First-principles data

According to HSE06 ΔSCF on r²SCAN+rVV10 geometries, a surface C atom (bonded to 2 H and Si, and to C of the adsorbate; 0.5 Å below the adsorbate-free surface's top heavy atom) beside reacted CF2 (turned into CHF2 (with H from the slab, on C)) on SiO<sub>2</sub>(101) (α-cristobalite, 4.9 Si–CH<sub>3</sub> nm⁻²) (areal coverage of 0.61 per square nanometer) (remark: its lab check passed, but had no case like this; other products may be lower) has an E<sub>B</sub>(C 1s) (adsorbate-free surface E<sub>vac</sub> = 0, calibrated to one experimental line) of 289.60 eV.
According to LAK with a full core hole on r²SCAN geometries, an O atom (of a hydroxyl; neighbours In at 2.20 Å (which has 6 O), In at 2.21 Å (5 O); H at 1.002 Å; 1.0 Å from the defect) at interstitial H (charge +1; as a hydroxyl; nearest metals In at 2.4 Å, In at 2.6 Å, Ga at 3.0 Å, In at 3.1 Å and In at 3.3 Å) in amorphous In-Ga-Zn oxide (In:Ga:Zn = 3:2:1) (1 eV broadening, energy scale calibrated to ZnO's measured peak) (remark: such values missed their lab check; a learned potential made the glass) has an O K-edge absorption onset at a cross section of 0.25 Mb of 532.50 eV, an O K-edge XAS centroid (528–548 eV) of 539.25 eV, an O K-edge XANES peak energy (peak 1 of 3) of 533.8 eV, an energy position of oxygen K-edge XANES peak 2 of 3 of 537.3 eV and a position of the 3rd of 3 oxygen K-edge X-ray absorption peaks of 539.6 eV.
According to HSE06 on r²SCAN geometries, an O atom (bonded to 3 Ga; 2.51 Å from the defect) at an O vacancy with one H 3.0 Å away (charge -1; as H on metal; the missing O was bonded to 3 Ga; the metals nearest to the vacant site are Ga at 1.0 Å, Ga at 1.8 Å, Ga at 2.5 Å, Ga at 3.0 Å and Ga at 3.2 Å) in amorphous Ga<sub>2</sub>O<sub>3</sub> (remark: such values missed their lab check; a learned potential made the glass; metals trap two of the electrons; includes a lasting rearrangement of the glass) has a nuclear quadrupole coupling constant C_Q of ¹⁷O of 6.40 MHz.
According to optB88-vdW on rev-vdW-DF2 geometries, an ordered monolayer of the sulfonic acid C12H26O3S (R-SO3H → RSO3* + ½ H2, R = dodecyl) on clean Ir(111) (areal density 5.24 nm⁻², 1-molecule supercell) (remark: not checked against measurements; a thicker slab probably binds a little more strongly) has a monolayer formation energy per molecule from the uncoated substrate and the vapor (negative values favorable) of -2.17 eV.
According to HISS, C_i near the interface of nitrided SiO<sub>2</sub> with polar-face 4H-SiC (1.2 Å into the amorphous SiO2 from interface 1, the Si face, (0001), of 4H-SiC against nitrided SiO2, bonded to 1 C + 1 H at charge +2, bonded to 1 C + 1 H + 2 Si at charge -2) (remark: one site in one model; a metastable level in HSE06; the defect moves or rebonds away from this site; the same calculation in HSE06 missed its lab check) has a (0/-1) charge transition level above the VBM of 4H-SiC of 3.55 eV and a (-1/-2) charge transition level above the VBM of 4H-SiC of 3.59 eV.
At the r²SCAN+rVV10 level, the reaction Zn-O + H2 → Zn-H + H-O of one molecule with one Zn-O bond in a-Zn<sub>2</sub>SiO<sub>4</sub> (at one representative 1.87 Å Zn–O bond, attacked Zn coordinated by 4 O, leaving O by 1 Si and 2 Zn at 111° and 127° to that bond) (remark: this method missed its lab check on reaction energies; a learned potential made the glass; the search is unsure in glasses with a metal; reducing the cations instead may be far more favourable) shows a reaction energy ΔE referenced to the isolated molecule and the bare glass, negative if favorable of 1.43 eV.
At the RPBE//r²SCAN+rVV10 level, (2×1) Ge(100) with H on every dimer atom, one each, after 6.3 nm⁻² of the H is displaced by F (periodic surface cell, 1.28 nm² in area) (remark: r2SCAN+rVV10 missed its lab check on level shifts) shows a ΔE<sub>vac</sub> vs. the unmodified surface (referenced to the potential deep in the slab) of 2.25 eV.
At the r²SCAN level, Pd<sub>i</sub> migration in hafnium(IV) carbide (HfC) (space group Fm-3m, #225) shows a QTAIM (Bader) net atomic charge of Pd at the saddle point of -0.39 e, a transition-state palladium magnetic moment of 0 μ_B, a transition-state relaxation volume of 25.7 Å³, a minimum Pd-C distance at the transition state of 1.98 angstrom and a minimum Pd-Hf distance at the transition state of 2.23 angstrom.